First-principles data

Within RPA@r2SCAN, InIrFeHf in F-43m is found to have a ΔEf of -0.5 eV atom⁻¹.
Sc2AuZn in P4/mmm was studied in MACE-MPA-0 (machine-learned potential), where its ΔEf equals -0.6 eV atom⁻¹.
Within rVV10, HfTeHBr in R3m is found to have a ΔEf of -1.0 eV atom⁻¹.
BaZnBiF in P4/nmm was studied in PBEsol, where its ΔEf equals -1.7 eV atom⁻¹.
PbMo3 in Pm-3n was studied in HSE06, where its ΔEf equals 0.4 eV atom⁻¹.
Within PBEsol, RuNbSi in I4mm is found to have a ΔEf of -0.6 eV atom⁻¹.
CdZn5Ni4Pd2 in I4/mmm was studied in HSE06, where its ΔEf equals -0.3 eV atom⁻¹.
CuGa2PSe2 in I-4m2 was studied in r2SCAN, where its ΔEf equals -0.5 eV atom⁻¹.
Al2NaKSi2 in P4mm was studied in MACE-MPA-0 (machine-learned potential), where its ΔEf equals -0.1 eV atom⁻¹.
VTi4 in I4/m was studied in vdW-DF-C09 (remark: doubtful: it includes the strain energy of another functional's geometry), where its ΔEf equals 0.1 eV atom⁻¹.
TaCr2Mn in F-43m was studied in BEEF-vdW, where its ΔEf equals 0.0 eV atom⁻¹.
ZnCa2O3 in Pnma was studied in r2SCAN+D3(BJ)-ATM, where its ΔEf equals -2.7 eV atom⁻¹.
Within OFR2, Ni3Ta8C in P422 (remark: doubtful: it includes the strain energy of another functional's geometry) is found to have a ΔEf of -0.2 eV atom⁻¹.
ScCuTe2 in R3m was studied in LDA (remark: doubtful: it includes the strain energy of another functional's geometry), where its ΔEf equals -0.5 eV atom⁻¹.
K3PS3 in R3m was studied in PBEsol, where its ΔEf equals -1.0 eV atom⁻¹.
Within r2SCAN, In4BrCl3 in Cm is found to have a ΔEf of -0.9 eV atom⁻¹.
La2SrTe2F4 in I4/mmm was studied in optPBE-vdW, where its ΔEf equals -3.3 eV atom⁻¹.
MoV5Si2 in P-4m2 was studied in PBEsol, where its ΔEf equals -0.5 eV atom⁻¹.
SnAlTiPbO6 in Pm was studied in LAK (remark: doubtful: it includes the strain energy of another functional's geometry), where its ΔEf equals -2.4 eV atom⁻¹.
Experiment gives MgSiO3 (enstatite, Pbca) a formation enthalpy of -1545 kJ/mol (298 K). Within PBEsol+D3(BJ), MgSiO3 in R32 (remark: doubtful: it includes the strain energy of another functional's geometry) is found to have a ΔEf of -2.8 eV atom⁻¹.
Within PBEsol, ScSbSe in P4/nmm is found to have a ΔEf of -1.1 eV atom⁻¹.
Pt4Se3S5 in P3m1 was studied in rVV10, where its ΔEf equals -0.4 eV atom⁻¹.
AlZn2LiO4 in I-42m was studied in TM (remark: doubtful: it includes the strain energy of another functional's geometry), where its ΔEf equals -2.1 eV atom⁻¹.
Within PET-MAD-S 1.6 (machine-learned potential), PtRh2Sc3 in P4/mmm is found to have a ΔEf of -1.2 eV atom⁻¹.